Simulation summary

tetragonal Ce2 Pt3 Si4 Zn1 (P-4m2, #115) | r2SCAN | formation energy from the elements -1.05 eV atom⁻¹
LaNi2P2 (I4/mmm), (103) surface, no spin | PBEsol | surface energy σ 1.04 J m-2
Gd2Si2O7 (P21/c), interstitial Ni | r2SCAN | Eb of one added Ni atom -3.37 eV | volume change on inserting one Ni atom 17.2 Å^3 | M_tot(host cell + one Ni atom) − M_tot(host cell) 0.00 μB
(010) orthorhombic Al3 Si2 Sr3 surface (Cmcm, #63) | BEEF-vdW, on RPBE's structures | BEEF-vdW chlorine adsorption energy E_ads -2.53 eV
orthorhombic Co3 Mn5 (Cmmm, #65) | r2SCAN | elongation of the equilibrium crystal shape 1.01 | flatness of the crystal's equilibrium form 1.01 | mean specific surface energy of the Wulff polyhedron 2.297 J m-2 | 5 nm particle formation energy 0.056 eV atom⁻¹ | Wulff crystal sphericity 0.96
(33-1) monoclinic S1 Sb1 Sc3 surface (C2/c, #15) | r2SCAN | work function φ 3.40 eV
cubic Al16 Pd7 Zr6 (Fm-3m, #225) | PBEsol | net spin moment 0.00 μB per atom
rhombohedral As1 Fe53 (R32, #155) | r2SCAN | ρ 7.62 g/cc | signed distance to the hull of all other phases (positive above) 140 meV per atom | E_coh per atom 4.50 eV atom⁻¹ | density of states at the Fermi level 0.54 per eV per atom
tetragonal Rb1 Sb2 Zn2 (I4/mmm, #139) | r2SCAN | average volume per atom 29.0 Å3/atom
InAsS4 (I-4), neutral S vacancy | r2SCAN | change in total supercell magnetisation on introducing a vacancy 0.00 μB
La3CuO (Cmcm), (130) surface | r2SCAN | surface energy σ 0.77 J m-2
zeta-Ti4N3 | OFR2 | ρ 5.25 g/cc | density of states at the Fermi level 0.55 per eV per atom
Ga9Sb8N (P1) | r2SCAN | ρ 5.59 g/cc | signed distance to the hull of all other phases (positive above) 125 meV per atom | E_coh per atom 2.97 eV atom⁻¹ | density of states at the Fermi level 0.00 per eV per atom
trigonal Al16 Ca1 O64 Si16 Sr7 (P-3, #147) | HSE06 | theoretical bandgap 6.57 eV
monoclinic Cu2 Hg1 Se2 Si1 Te2 (C2, #5) | r2SCAN | net spin moment 0.00 μB per atom
hexagonal Ca1 Mo1 N2 (P63/mmc, #194) | r2SCAN | ρ 6.07 g/cc | E_coh per atom 5.41 eV atom⁻¹
(102) tetragonal Ge1 P1 Pt5 surface (P4/mmm, #123) | r2SCAN (remark: perhaps lowered by a distortion) | surface energy σ 0.87 J m-2
Ta5Mo4Fe (P4/mmm), (110) surface | r2SCAN | work function φ 4.67 eV
rhombohedral Ge3 Te4 (R-3m, #166) | rev-vdW-DF2 | average volume per atom 27.7 Å3/atom
ZrNbSb (Pnma), (101) surface | r2SCAN | work function φ 3.72 eV
C4P2F12 (P21/c), (110) surface | r2SCAN+rVV10 | surface energy σ 0.12 J m-2
orthorhombic La3 O1 Zn1 (Imma, #74) | r2SCAN+rVV10 | elongation of the equilibrium crystal shape 1.04 | flatness of the crystal's equilibrium form 1.008 | area fraction of the dominant facet family in the Wulff shape 18 % | mean specific surface energy of the Wulff polyhedron 1.09 J m-2 | 5 nm particle formation energy -1.168 eV atom⁻¹ | Wulff crystal sphericity 0.97
(001) tetragonal Al3 Li1 Ti2 surface (P4/mmm, #123) | r2SCAN | surface energy σ 0.93 J m-2
(001) tetragonal Si2 Ta1 Ti2 surface (P4/mbm, #127) | r2SCAN (remark: on the Ti side of (001), O next to Ti, H to Ta and Ti) | r2SCAN dissociative adsorption energy of H2O (adjacent fragments) -3.70 eV